Relaxed structures from a DFT study of a Si dangling bond (backed by two Ge and one O) near the interface of HfO2/SiO2 on Si0.75Ge0.25(001) strained to Si

They can include metastable forms and reference structures, such as a clean host or a free molecule. Learned potentials proposed many of the starting structures, and made any amorphous part.

A reaction's end (Ge22H4Hf33O130Si100, charge +1, net moment 1 μB), relaxed in r2SCAN:
289
Lattice="10.8885 0 0 0 10.8885 0 1.0626 -0.3853 38.1647" pbc="T T T"
O 2.855 2.777 0.076
O 8.305 8.161 0.127
Si 4.045 3.889 0.216
Si 9.496 9.271 0.187
Si 1.606 1.761 0.331
Si 2.035 7.092 0.279
Si 4.12 9.427 0.317
Si 7.21 6.994 0.403
Si 9.187 3.608 0.487
Si 7.544 1.865 0.589
Si 0.266 8.152 1.488
Si 8.534 0.044 1.645
Ge 2.829 0.082 1.557
Si 5.664 2.802 1.618
Si 3.076 5.529 1.636
Ge 8.315 5.409 1.733
Ge 5.611 8.176 1.663
Ge 0.089 2.763 1.777
Si 4.305 1.385 2.953
Ge 1.571 4.232 3.003
Si 9.83 6.804 2.959
Si 1.525 9.525 2.976
Ge 7.031 9.625 2.989
Si 6.935 4.104 3.139
Si 4.335 6.803 3.13
Si 9.776 1.31 3.183
Si 5.624 0.054 4.388
Si 8.354 2.724 4.438
Ge 2.941 2.753 4.365
Si 0.212 5.522 4.44
Si 2.919 8.209 4.378
Ge 8.422 8.168 4.354
Si 0.265 -0.037 4.474
Si 5.661 5.475 4.524
Si 1.595 1.379 5.806
Si 6.984 1.379 5.767
Si 4.268 4.113 5.798
Si 9.745 4.109 5.785
Si 7.052 6.84 5.827
Si 1.574 6.865 5.766
Si 9.751 9.529 5.786
Si 4.292 9.558 5.775
Ge 8.364 0.012 7.146
Si 2.971 0.052 7.17
Si 0.217 2.743 7.163
Ge 5.62 2.726 7.158
Ge 2.914 5.492 7.17
Si 8.417 5.482 7.177
Si 5.665 8.203 7.169
Ge 11.078 8.158 7.182
Si 9.744 1.381 8.533
Ge 7.007 4.131 8.549
Si 4.297 1.378 8.594
Si 1.55 4.113 8.554
Si 4.324 6.83 8.552
Si 9.729 6.808 8.607
Si 7.014 9.543 8.568
Ge 1.577 9.578 8.551
Si 5.694 0.034 9.938
Si 11.042 0.011 9.918
Si 2.953 2.801 9.908
Si 8.365 8.191 9.95
Ge 8.364 2.708 9.956
Si 5.638 5.478 9.952
Si 11.1 5.454 9.955
Ge 2.968 8.183 9.962
Si 1.557 1.404 11.14
Si 9.706 4.121 11.293
Si 1.565 6.812 11.332
Si 6.989 6.837 11.297
Si 4.378 9.569 11.296
Si 7.004 1.349 11.401
Si 4.313 4.12 11.364
Si 9.699 9.551 11.359
Ge 2.962 0.113 12.515
Ge 11.058 2.664 12.554
Si 2.978 5.538 12.709
Ge 8.337 5.48 12.702
Si 11.098 8.184 12.687
Si 8.337 -0.02 12.805
Si 5.663 2.735 12.768
Ge 5.684 8.196 12.758
Ge 1.564 4.077 13.892
Si 1.648 9.599 13.879
Si 4.289 1.335 14.085
Si 9.769 1.322 14.072
Si 9.746 6.853 14.087
Si 6.985 4.106 14.167
Si 4.236 6.914 14.192
Ge 7.034 9.528 14.359
Si 2.639 2.504 15.238
Si 10.92 5.215 15.244
Si 0.544 0.176 15.305
Si 8.711 2.97 15.329
Si 3.255 8.77 15.361
Si 5.052 10.42 15.411
Si 5.837 5.758 15.455
Si 8.252 7.835 15.635
O 1.568 1.375 15.745
O 9.818 4.103 15.805
O 7.061 6.751 15.888
H 0.803 5.824 16.347
O 3.063 3.307 16.582
O 8.17 2.192 16.66
O 11.181 10.239 16.706
H 5.292 -0.035 16.818
O 2.464 8.64 16.825
O 5.111 5.408 16.872
O 8.894 8.074 17.13
Si 1.266 9.355 17.682
O 6.465 3.543 18.047
Si 2.588 3.378 18.127
Si 7.851 2.711 18.162
O 1.061 3.968 18.234
O 10.027 5.902 18.159
Si 5.307 4.648 18.277
Si 9.781 7.49 18.368
O 11.212 8.244 18.386
O 2.681 1.897 18.743
O 9.218 3.461 18.656
O 3.82 4.219 18.797
Si 10.496 4.482 18.808
O 1.956 10.259 18.833
O 7.445 1.491 19.116
O 5.943 5.571 19.449
Si 2.058 0.751 19.678
O 8.996 7.724 19.797
O 11.444 1.271 20.041
O 6.658 10.062 20.134
Si 7.523 0.537 20.405
O 10.719 4.728 20.381
O 9.118 0.244 20.596
O 2.917 0.561 21.029
Si 6.374 5.177 20.962
Si 10.381 1.021 21.206
O 7.819 4.523 21.239
Si 9.184 7.978 21.391
Hf 5.989 8.788 21.46
O 5.273 4.142 21.59
O 6.366 6.646 21.673
O 7.064 1.204 21.797
O 3.241 5.744 21.823
O 10.351 8.945 21.751
Hf 9.705 4.452 21.983
O 10.019 2.404 22.055
O 4.141 8.218 22.059
O 9.312 6.569 22.247
O 7.84 8.556 22.213
O 2.836 3.13 22.321
Si 3.877 4.35 22.346
O 1.539 7.685 22.307
O 11.042 0.271 22.487
Si 3.001 7.169 22.531
O 5.386 10.261 22.728
Hf 3.13 1.021 22.936
O 11.278 4.803 23.303
Hf 0.683 9.222 23.279
O 2.575 9.944 23.447
Hf 7.564 6.617 23.489
Hf 6.565 0.838 23.681
O 4.886 1.941 23.734
O 1.578 1.803 23.893
O 3.829 4.58 24.007
O 6.455 4.987 23.986
Hf 10.421 1.53 24.102
O 8.845 4.848 24.111
O 8.395 1.97 24.163
O 3.329 7.186 24.208
O 5.866 7.593 24.21
Hf 1.833 3.816 24.325
Hf 4.429 9.174 24.275
O 11.447 7.815 24.816
Hf 10.415 6.019 24.884
O 8.712 7.436 24.946
O 10.621 10.594 24.887
O 6.207 10.133 25.042
Hf 5.023 5.904 25.144
O 3.701 0.324 25.218
Hf 7.493 3.59 25.174
O 10.981 3.059 25.413
O 1.361 5.465 25.625
O 6.564 1.656 25.699
Hf 4.525 2.186 25.866
O 2.699 2.999 26.056
O 5.574 3.995 26.101
Hf 2.14 7.303 26.161
O 3.699 8.757 26.183
O 6.683 6.255 26.49
O 3.741 6.006 26.669
O 8.591 9.752 26.677
O 9.77 5.976 26.764
Hf 6.81 -0.258 26.9
Hf 8.281 7.569 26.934
Hf 10.509 10.408 26.935
O 1.44 0.763 27.014
O 1.263 9.106 27.023
O 7.978 3.733 27.075
Hf 3.008 10.461 27.051
O 9.909 1.439 27.195
Hf 0.919 2.703 27.299
O 4.67 0.887 27.512
O 6.476 8.805 27.707
Hf 6.491 4.898 28.051
O 1.918 6.882 28.226
O 9.958 7.924 28.175
O 7.248 1.115 28.346
O 10.371 3.893 28.369
Hf 8.859 2.475 28.537
O 2.221 3.768 28.478
O 4.884 3.658 28.632
Hf 3.358 5.453 28.645
O 8.009 6.146 28.714
Hf 9.94 5.839 28.893
O 5.2 6.375 29.008
O 2.754 9.697 29.016
O 10.602 10.315 29.029
Hf 0.817 8.493 29.124
Hf 5.576 1.857 29.35
O 0.895 1.852 29.522
Hf 5.744 8.314 29.53
O 7.279 3.445 29.572
O 5.383 10.467 29.813
O 3.709 1.491 30.064
O 11.043 6.921 30.276
O 9.236 1.843 30.449
Hf 2.336 2.953 30.355
O 2.867 5.099 30.537
O 7.363 8.193 30.51
Hf 10.884 0.467 30.731
Hf 3.578 10.342 30.666
O 9.515 4.621 30.924
O 4.385 8.453 31.043
O 0.913 9.345 31.039
O 5.853 2.451 31.409
Hf 7.909 3.216 31.546
O 1.931 0.838 31.766
O 1.044 3.66 31.834
Si 10.563 4.473 32.132
Si 7.692 8.392 32.075
O 3.502 3.373 32.217
O 7.058 4.901 32.233
Hf 11.147 7.845 32.277
O 9.874 0.069 32.442
O 2.373 7.194 32.412
O 9.154 7.844 32.359
O 7.437 9.945 32.45
Hf 2.497 5.167 32.607
Si 4.819 2.581 32.665
O 11.213 5.792 32.789
O 7.805 1.706 32.872
O 6.489 7.577 32.902
O 3.204 9.825 32.859
Si 8.398 0.221 33.054
Si 2.733 0.459 33.149
O 4.242 1.114 33.079
O 4.712 5.929 33.095
Hf 4.039 7.937 33.094
Si 6.36 5.925 33.234
O 9.754 3.559 33.255
O 5.43 3.313 33.999
O 11.192 8.699 34.079
O 1.909 0.768 34.472
O 2.429 5.181 34.58
O 8.244 0.018 34.7
O 7.174 5.825 34.653
Si 9.99 3.432 34.899
O 3.404 7.609 34.964
O 11.506 2.88 35.241
O 9.252 7.455 35.398
O 3.472 2.542 35.493
O 8.829 2.467 35.511
Si 5.085 2.819 35.52
O 9.61 4.892 35.455
Si 10.756 8.12 35.507
Si 7.771 1.264 35.583
Si 1.948 1.944 35.59
Si 8.468 6.055 35.614
Si 2.438 6.443 35.586
O 6.183 1.575 35.666
O 11.816 6.963 35.898
O 5.446 3.796 36.773
O 10.799 9.21 36.753
O 1.858 1.257 37.056
O 2.879 5.887 37.057
O 7.849 5.995 37.117
O 8.07 0.69 37.19
H 10.717 3.61 37.313
H 7.596 -0.142 37.382
O 4.07 7.949 37.982

A reaction's end (Ge22H4Hf33O130Si100, charge +1, net moment 1 μB), relaxed in r2SCAN:
289
Lattice="10.8885 0 0 0 10.8885 0 1.0626 -0.3853 38.1647" pbc="T T T"
O 2.881 2.725 0.023
O 8.317 8.148 0.113
Si 9.483 9.281 0.192
Si 1.586 1.764 0.342
Si 4.045 3.863 0.261
Si 2.002 7.076 0.29
Si 4.072 9.442 0.28
Si 7.204 7.003 0.401
Si 7.507 1.821 0.531
Si 9.136 3.596 0.494
Si 0.243 8.146 1.496
Ge 2.801 0.083 1.57
Si 8.524 0.054 1.641
Si 5.676 2.785 1.639
Si 3.058 5.52 1.643
Ge 5.592 8.208 1.626
Ge 8.294 5.412 1.739
Ge 0.068 2.789 1.768
Si 4.289 1.386 2.959
Ge 1.557 4.228 3.015
Si 9.807 6.803 2.966
Si 1.508 9.515 2.983
Ge 7.022 9.63 2.976
Si 4.337 6.816 3.108
Si 9.774 1.309 3.173
Si 6.922 4.109 3.151
Si 5.616 0.052 4.384
Si 8.351 2.723 4.433
Ge 2.929 2.75 4.374
Si 0.198 5.526 4.445
Si 2.914 8.206 4.374
Ge 8.402 8.172 4.354
Si 0.256 -0.033 4.476
Si 5.649 5.487 4.522
Si 1.585 1.376 5.813
Si 6.977 1.381 5.761
Si 4.257 4.121 5.796
Si 9.735 4.108 5.786
Si 7.041 6.844 5.83
Si 1.567 6.867 5.765
Si 9.737 9.533 5.782
Si 4.285 9.558 5.774
Ge 8.353 0.016 7.145
Si 2.966 0.051 7.172
Si 0.207 2.743 7.166
Ge 5.613 2.731 7.152
Ge 2.903 5.494 7.172
Si 8.408 5.484 7.176
Si 5.656 8.206 7.172
Ge 11.068 8.162 7.177
Si 9.734 1.382 8.534
Ge 6.999 4.132 8.549
Si 4.292 1.381 8.591
Si 1.541 4.114 8.556
Si 4.315 6.831 8.553
Si 9.723 6.81 8.604
Si 7.006 9.546 8.569
Ge 1.569 9.579 8.55
Si 5.688 0.038 9.939
Si 11.034 0.012 9.917
Si 2.947 2.802 9.906
Si 8.359 8.193 9.948
Ge 8.356 2.71 9.957
Si 5.631 5.479 9.952
Si 11.093 5.457 9.955
Ge 2.96 8.185 9.963
Si 1.551 1.405 11.138
Si 9.7 4.123 11.292
Si 1.558 6.814 11.333
Si 6.984 6.839 11.296
Si 4.371 9.571 11.295
Si 6.998 1.351 11.403
Si 4.307 4.121 11.363
Si 9.693 9.552 11.359
Ge 2.955 0.114 12.514
Ge 11.053 2.667 12.552
Si 2.973 5.539 12.709
Ge 8.331 5.482 12.701
Si 11.092 8.187 12.687
Si 8.332 -0.018 12.805
Si 5.657 2.737 12.769
Ge 5.679 8.198 12.756
Ge 1.559 4.078 13.892
Si 1.643 9.601 13.88
Si 4.284 1.335 14.084
Si 9.766 1.324 14.071
Si 9.741 6.855 14.087
Si 6.981 4.107 14.167
Si 4.233 6.914 14.191
Ge 7.03 9.53 14.359
Si 2.635 2.505 15.237
Si 10.916 5.217 15.242
Si 0.541 0.178 15.306
Si 8.709 2.973 15.327
Si 3.252 8.77 15.359
Si 5.048 10.421 15.41
Si 5.834 5.759 15.454
Si 8.247 7.836 15.635
O 1.564 1.378 15.749
O 9.814 4.105 15.808
O 7.057 6.753 15.892
H 0.798 5.827 16.346
O 3.065 3.308 16.58
O 8.169 2.194 16.66
O 11.179 10.241 16.709
H 5.284 -0.036 16.818
O 2.462 8.639 16.825
O 5.112 5.405 16.873
O 8.892 8.073 17.132
Si 1.265 9.355 17.68
Si 2.59 3.377 18.124
O 6.466 3.541 18.055
Si 7.853 2.71 18.161
O 1.063 3.966 18.233
O 10.027 5.902 18.163
Si 5.308 4.647 18.277
Si 9.781 7.49 18.366
O 11.211 8.245 18.388
O 2.685 1.897 18.741
O 9.22 3.46 18.659
O 3.82 4.218 18.799
Si 10.498 4.48 18.805
O 1.957 10.257 18.834
O 7.452 1.488 19.117
O 5.944 5.571 19.45
Si 2.062 0.75 19.674
O 8.998 7.723 19.799
O 0.561 1.272 20.041
O 6.666 10.059 20.135
Si 7.531 0.535 20.404
O 10.724 4.724 20.38
O 9.125 0.241 20.599
O 2.923 0.559 21.026
Si 6.379 5.174 20.96
Si 10.389 1.019 21.206
O 7.824 4.522 21.241
Si 9.19 7.976 21.391
Hf 5.996 8.784 21.456
O 5.279 4.138 21.591
O 6.37 6.643 21.674
O 7.071 1.201 21.797
O 3.248 5.74 21.824
O 10.355 8.942 21.756
Hf 9.711 4.449 21.979
O 10.025 2.401 22.057
O 4.149 8.214 22.066
O 9.32 6.566 22.248
O 7.844 8.552 22.215
O 2.841 3.126 22.321
Si 3.884 4.345 22.346
O 1.546 7.683 22.308
O 11.053 0.27 22.486
Si 3.007 7.165 22.532
O 5.393 10.257 22.726
Hf 3.137 1.017 22.931
O 11.284 4.798 23.304
Hf 0.691 9.22 23.279
O 2.583 9.942 23.449
Hf 7.57 6.612 23.487
Hf 6.572 0.833 23.679
O 4.893 1.936 23.734
O 1.588 1.798 23.896
O 3.836 4.574 24.008
O 6.461 4.982 23.986
Hf 10.43 1.527 24.1
O 8.852 4.844 24.112
O 8.402 1.965 24.165
O 3.335 7.18 24.21
O 5.873 7.587 24.212
Hf 1.84 3.812 24.325
Hf 4.438 9.169 24.273
O 11.455 7.813 24.817
Hf 10.423 6.017 24.881
O 8.719 7.432 24.944
O 10.629 10.59 24.886
O 6.218 10.126 25.039
Hf 5.03 5.899 25.144
O 3.714 0.318 25.222
Hf 7.501 3.586 25.171
O 10.99 3.053 25.414
O 1.368 5.461 25.626
O 6.571 1.65 25.7
Hf 4.532 2.182 25.865
O 2.707 2.997 26.06
O 5.582 3.99 26.102
Hf 2.149 7.297 26.16
O 3.708 8.751 26.182
O 6.69 6.251 26.491
O 3.75 5.998 26.673
O 8.601 9.746 26.676
O 9.776 5.972 26.761
Hf 6.822 -0.263 26.895
Hf 8.29 7.563 26.931
Hf 10.52 10.401 26.931
O 1.449 0.757 27.012
O 1.274 9.1 27.023
Hf 3.018 10.456 27.048
O 7.985 3.731 27.073
O 9.919 1.431 27.195
Hf 0.933 2.698 27.299
O 4.676 0.887 27.517
O 6.483 8.803 27.706
Hf 6.498 4.895 28.049
O 1.93 6.877 28.229
O 9.968 7.919 28.174
O 7.257 1.107 28.347
O 10.383 3.888 28.362
Hf 8.867 2.473 28.526
O 2.23 3.768 28.485
O 4.893 3.652 28.632
Hf 3.369 5.451 28.648
O 8.017 6.142 28.713
Hf 9.95 5.835 28.891
O 5.212 6.373 29.011
O 2.765 9.691 29.015
O 10.613 10.311 29.027
Hf 0.827 8.488 29.123
Hf 5.586 1.851 29.347
O 0.922 1.845 29.519
Hf 5.758 8.314 29.531
O 7.283 3.434 29.571
O 5.389 10.459 29.816
O 3.726 1.483 30.082
O 11.056 6.917 30.274
O 9.262 1.848 30.437
Hf 2.357 2.947 30.358
O 2.905 5.08 30.549
O 7.382 8.213 30.508
Hf 10.895 0.467 30.722
Hf 3.583 10.33 30.667
O 9.525 4.634 30.895
O 4.395 8.446 31.047
O 0.929 9.342 31.037
O 5.855 2.449 31.416
Hf 7.924 3.211 31.539
O 1.941 0.833 31.772
O 1.052 3.661 31.821
Si 10.571 4.483 32.103
Si 7.707 8.388 32.076
O 7.063 4.885 32.244
O 3.515 3.36 32.266
Hf 11.159 7.848 32.28
O 9.888 0.064 32.436
O 2.385 7.185 32.411
O 9.165 7.83 32.355
O 7.451 9.931 32.486
Hf 2.502 5.161 32.61
Si 4.831 2.549 32.675
O 7.809 1.687 32.826
O 11.224 5.791 32.778
O 6.495 7.568 32.885
O 3.204 9.81 32.868
Si 8.416 0.222 33.053
O 4.248 1.091 33.105
O 4.725 5.912 33.114
Hf 4.049 7.925 33.097
Si 2.731 0.443 33.154
O 9.743 3.574 33.212
Si 6.373 5.924 33.234
O 5.483 3.222 34.044
O 11.197 8.705 34.078
O 1.907 0.759 34.477
O 2.431 5.175 34.582
O 8.291 0.031 34.704
O 7.175 5.836 34.655
Si 9.953 3.458 34.86
O 3.408 7.6 34.964
O 11.445 2.852 35.22
O 8.723 2.545 35.409
O 9.622 4.923 35.418
O 9.25 7.476 35.392
O 3.405 2.583 35.484
Si 4.988 2.875 35.541
Si 10.758 8.132 35.511
Si 1.885 1.936 35.591
Si 8.472 6.075 35.613
Si 2.434 6.44 35.59
Si 7.924 1.2 35.714
O 6.099 1.442 35.747
O 11.813 6.964 35.885
H 5.799 0.821 36.44
O 5.463 3.768 36.789
O 10.812 9.215 36.756
O 1.839 1.258 37.055
O 2.866 5.874 37.057
O 7.858 5.989 37.113
O 8.079 0.776 37.232
H 10.671 3.623 37.325
O 4.018 7.946 37.992

A reaction's end (Ge22H4Hf33O130Si100, charge +1, net moment 1 μB), relaxed in r2SCAN:
289
Lattice="10.8885 0 0 0 10.8885 0 1.0626 -0.3853 38.1647" pbc="T T T"
O 2.841 2.788 0.113
Si 4.056 3.875 0.213
O 8.316 8.141 0.157
Si 9.466 9.289 0.191
Si 1.615 1.735 0.333
Si 1.995 7.079 0.275
Si 7.176 7.01 0.408
Si 7.51 1.821 0.471
Si 9.15 3.59 0.472
Si 0.267 8.192 1.494
Ge 5.49 8.254 1.541
Ge 2.888 10.867 1.46
Si 8.509 0.071 1.634
Si 5.683 2.784 1.604
Si 3.112 5.556 1.627
Ge 8.301 5.405 1.732
Ge 0.072 2.765 1.763
Si 4.286 1.359 2.884
Si 9.823 6.804 2.928
Ge 6.984 9.615 2.912
Ge 1.562 4.246 2.955
Si 1.55 9.559 2.957
Si 6.919 4.102 3.129
Si 4.363 6.853 3.099
Si 9.765 1.31 3.17
Ge 2.939 2.748 4.32
Ge 8.397 8.18 4.314
Si 5.61 0.053 4.355
Si 8.344 2.726 4.427
Si 0.204 5.522 4.425
Si 2.914 8.217 4.364
Si 0.263 -0.028 4.46
Si 5.654 5.491 4.503
Si 6.972 1.373 5.739
Si 1.569 6.866 5.74
Si 9.737 9.534 5.748
Si 1.592 1.39 5.78
Si 4.261 4.114 5.759
Si 9.736 4.11 5.767
Si 7.05 6.846 5.802
Si 4.288 9.566 5.755
Ge 8.353 0.011 7.131
Ge 5.609 2.727 7.138
Si 2.966 0.061 7.155
Si 0.213 2.747 7.151
Ge 2.906 5.486 7.153
Si 8.411 5.488 7.163
Si 5.662 8.209 7.154
Ge 11.062 8.161 7.16
Si 9.736 1.382 8.51
Si 1.543 4.115 8.542
Ge 6.999 4.132 8.525
Si 4.319 6.829 8.527
Ge 1.567 9.582 8.524
Si 4.291 1.382 8.579
Si 9.723 6.811 8.591
Si 7.007 9.544 8.556
Si 5.688 0.037 9.932
Si 11.033 0.012 9.908
Ge 8.357 2.709 9.948
Si 2.946 2.803 9.902
Si 5.63 5.478 9.943
Si 11.094 5.458 9.947
Ge 2.96 8.185 9.947
Si 8.358 8.193 9.943
Si 1.55 1.403 11.128
Si 9.7 4.123 11.28
Si 1.56 6.816 11.321
Si 6.983 6.836 11.285
Si 4.371 9.566 11.282
Si 9.692 9.552 11.349
Si 6.998 1.351 11.393
Si 4.307 4.122 11.355
Ge 2.952 0.11 12.515
Ge 11.054 2.664 12.555
Si 2.972 5.541 12.705
Ge 8.328 5.478 12.704
Si 11.091 8.185 12.682
Si 8.332 -0.019 12.801
Si 5.657 2.738 12.765
Ge 5.678 8.195 12.756
Ge 1.558 4.082 13.889
Si 1.639 9.597 13.877
Si 4.282 1.336 14.078
Si 9.763 1.321 14.068
Si 9.74 6.853 14.081
Si 6.979 4.103 14.168
Si 4.229 6.915 14.189
Ge 7.03 9.529 14.354
Si 2.633 2.508 15.241
Si 10.915 5.217 15.246
Si 0.538 0.175 15.309
Si 8.706 2.967 15.336
Si 3.248 8.772 15.363
Si 5.048 10.424 15.408
Si 5.83 5.758 15.462
Si 8.251 7.834 15.64
O 1.56 1.378 15.738
O 9.812 4.104 15.799
O 7.057 6.753 15.88
H 0.793 5.83 16.349
O 3.058 3.306 16.584
O 8.173 2.186 16.667
O 11.18 10.24 16.708
H 5.292 -0.031 16.813
O 2.461 8.645 16.826
O 5.109 5.413 16.879
O 8.893 8.069 17.132
Si 1.265 9.359 17.69
O 6.469 3.546 18.034
Si 2.587 3.376 18.133
Si 7.852 2.71 18.17
O 1.062 3.971 18.235
O 10.028 5.901 18.164
Si 5.311 4.647 18.284
Si 9.78 7.489 18.376
O 11.21 8.244 18.384
O 2.676 1.895 18.745
O 9.221 3.461 18.653
O 3.823 4.215 18.798
Si 10.497 4.482 18.819
O 1.955 10.263 18.837
O 7.439 1.497 19.128
O 5.95 5.565 19.454
Si 2.059 0.752 19.691
O 8.997 7.728 19.802
O 0.558 1.27 20.053
O 6.658 10.065 20.145
Si 7.523 0.54 20.418
O 10.723 4.726 20.388
O 9.12 0.251 20.598
O 2.923 0.561 21.036
Si 6.384 5.178 20.971
Si 10.382 1.023 21.22
O 7.828 4.52 21.239
Si 9.191 7.982 21.398
Hf 5.993 8.792 21.477
O 5.28 4.146 21.597
O 6.379 6.65 21.675
O 10.363 8.944 21.749
O 7.068 1.205 21.81
O 3.247 5.744 21.828
Hf 9.711 4.452 21.998
O 10.023 2.406 22.064
O 4.144 8.218 22.051
O 9.316 6.57 22.249
O 7.85 8.563 22.223
O 2.849 3.127 22.328
O 1.544 7.684 22.316
Si 3.885 4.352 22.355
O 11.036 0.269 22.5
Si 3.008 7.171 22.535
O 5.386 10.266 22.742
Hf 3.143 1.02 22.949
O 11.286 4.801 23.311
Hf 0.689 9.221 23.289
Hf 7.574 6.624 23.5
O 2.58 9.944 23.454
Hf 6.573 0.836 23.7
O 4.895 1.942 23.75
O 1.586 1.8 23.897
O 3.836 4.585 24.014
O 6.464 4.994 23.989
Hf 10.429 1.526 24.12
O 8.854 4.848 24.115
O 8.403 1.967 24.173
O 3.339 7.192 24.212
O 5.873 7.6 24.209
Hf 1.841 3.815 24.336
Hf 4.433 9.179 24.292
O 11.454 7.815 24.825
Hf 10.422 6.018 24.897
O 10.633 10.59 24.9
O 8.721 7.436 24.956
O 6.216 10.131 25.057
O 3.711 0.319 25.23
Hf 7.497 3.591 25.179
Hf 5.033 5.908 25.15
O 10.993 3.057 25.423
O 1.372 5.465 25.63
O 6.574 1.656 25.712
Hf 4.534 2.182 25.884
O 2.709 2.996 26.065
O 5.58 3.995 26.102
Hf 2.148 7.303 26.169
O 3.71 8.755 26.195
O 6.688 6.259 26.496
O 3.75 6.007 26.674
O 8.601 9.749 26.69
O 9.781 5.976 26.773
Hf 6.82 -0.263 26.919
O 1.453 0.758 27.025
Hf 8.292 7.566 26.951
O 1.277 9.104 27.036
Hf 10.519 10.404 26.952
O 7.986 3.74 27.074
Hf 3.02 10.456 27.072
O 9.919 1.434 27.201
Hf 0.931 2.698 27.315
O 4.684 0.877 27.524
O 6.488 8.806 27.736
Hf 6.501 4.9 28.06
O 1.928 6.88 28.23
O 9.968 7.923 28.189
O 7.255 1.11 28.362
O 10.383 3.893 28.367
Hf 8.867 2.477 28.54
O 2.231 3.776 28.485
O 4.891 3.656 28.634
Hf 3.369 5.458 28.649
O 8.018 6.148 28.716
Hf 9.951 5.836 28.912
O 5.207 6.38 29.017
O 2.784 9.678 29.036
O 10.618 10.311 29.043
Hf 0.832 8.491 29.137
Hf 5.584 1.858 29.366
O 0.921 1.847 29.521
O 7.289 3.449 29.568
Hf 5.744 8.318 29.559
O 5.384 10.456 29.843
O 3.714 1.48 30.067
O 11.063 6.923 30.284
O 9.273 1.864 30.437
Hf 2.351 2.952 30.355
O 2.883 5.123 30.546
O 7.358 8.175 30.537
Hf 10.891 0.471 30.746
Hf 3.58 10.341 30.699
O 9.529 4.649 30.9
O 4.402 8.45 31.111
O 0.941 9.337 31.051
O 5.846 2.474 31.401
Hf 7.921 3.224 31.552
O 1.942 0.821 31.778
O 1.052 3.669 31.815
Si 10.571 4.486 32.114
Si 7.693 8.386 32.102
O 3.502 3.371 32.219
O 7.053 4.91 32.232
Hf 11.144 7.854 32.292
O 9.868 0.056 32.43
O 9.156 7.828 32.366
O 2.389 7.208 32.501
O 7.442 9.934 32.472
Hf 2.507 5.167 32.601
Si 4.824 2.581 32.669
O 7.806 1.689 32.79
O 11.234 5.799 32.775
O 6.488 7.57 32.932
O 3.205 9.814 32.921
Si 8.397 0.223 33.077
O 4.246 1.105 33.058
O 4.706 5.933 33.126
Hf 4.06 7.942 33.136
Si 2.737 0.457 33.171
O 9.751 3.575 33.218
Si 6.361 5.915 33.253
O 5.428 3.308 34
O 11.181 8.71 34.089
O 1.905 0.773 34.482
O 2.417 5.139 34.579
O 8.257 0.043 34.702
O 7.164 5.808 34.67
Si 9.965 3.421 34.876
O 3.445 7.552 35.121
O 11.494 2.88 35.227
O 8.775 2.492 35.415
O 9.624 4.901 35.423
O 9.23 7.457 35.397
O 3.478 2.533 35.494
Si 5.105 2.784 35.524
Si 10.727 8.122 35.507
Si 1.943 1.958 35.594
Si 8.47 6.042 35.617
Si 2.38 6.371 35.597
Si 7.795 1.22 35.705
O 6.187 1.56 35.668
O 11.781 6.943 35.865
H 3.926 7.881 36.668
O 5.433 3.79 36.774
O 10.805 9.193 36.76
O 1.854 1.272 37.061
O 2.776 5.827 37.092
O 7.864 5.975 37.124
O 8.131 0.763 37.211
H 10.724 3.659 37.332
O 4.03 7.936 37.678
Si 5.343 9.218 38.064
